Computed values

- Ti2WO6 (space group P2/m): r2SCAN+U formation energy -2.84 eV per atom
- Be13Si3B6C2 (space group P-4m2): r2SCAN formation energy -0.07 eV per atom
- Co2Ru5 (space group C2/m): r2SCAN formation energy 0.03 eV per atom
- Sc2Re (space group C2/m): r2SCAN formation energy -0.16 eV per atom
- InIrO (space group P-1): r2SCAN formation energy -1.00 eV per atom
- Y2P2Se6 (space group P21), no spin: r2SCAN+rVV10 formation energy -1.06 eV per atom
- FeGeTe3 (space group R3m): r2SCAN+rVV10 formation energy -0.03 eV per atom
- CuAlSn2O6 (space group P1): r2SCAN+rVV10 formation energy -2.04 eV per atom